Computed values

Hg2Ag2SiSeS4 (space group P1) by G0W0 with spin-orbit coupling -> computed band gap 1.4 eV
Ni6Pd2Hg2Zn5Al2 (space group Cmmm) by r²SCAN -> computed band gap 0.0 eV
HfScBaAsSe3 (space group Pnma) by r²SCAN -> computed band gap 0.5 eV
BeMg20Se21 (space group P1) by HSEsol -> computed band gap 3.6 eV
BaSrO4 (space group C2/m) by HSE -> computed band gap 4.1 eV
Ga2PtNa (space group P-3m1) by HSE -> computed band gap 0.0 eV
Ir3Os7La10Si10 (space group P2_1) by r²SCAN -> computed band gap 0.0 eV
half-Heusler SnAuSc by r²SCAN -> computed band gap 0.2 eV
PdCoGe2 (space group Pmc2_1) by r²SCAN -> computed band gap 0.0 eV
NbO5As (space group P4/n) by G0W0 with spin-orbit coupling -> computed band gap 5.5 eV
BeCO3 (space group P4_122) by HSE -> computed band gap 8.1 eV
Mg3Na6Si4Se12 (space group P2) by HSE -> computed band gap 3.3 eV
NbCuO4 (space group P2/c) by r²SCAN -> computed band gap 0.5 eV
Hg3Ge23 (space group Pm-3n) by HSE -> computed band gap 1.3 eV
Cs2PdSi5S12 (space group I4/mcm) by r²SCAN -> computed band gap 2.2 eV
Bi3Au2NiNa3 (space group P-62m) by r²SCAN -> computed band gap 0.0 eV
Mo2CCl2 (space group P-3m1) by HSE -> computed band gap 1.2 eV
SrSmInSeS3 (space group Pnma) by HSE (remark: 4f levels left out) -> computed band gap 2.4 eV
TaNaSe2 (space group P6_3/mmc) by G0W0 with spin-orbit coupling -> computed band gap 1.0 eV
TaIn3Te4 (space group Pnma) by HSE -> computed band gap 1.4 eV
Li17MnN6 (space group Pmmm) by HSE -> computed band gap 0.9 eV
TlCuMgCdS4 (space group I-4) by DD-r²SCANH with spin-orbit coupling -> computed band gap 1.1 eV
HfCa2O4 (space group P-62m) by HSE -> computed band gap 4.7 eV
Cu8NiGe3 (space group P6_3) by HSE -> computed band gap 0.0 eV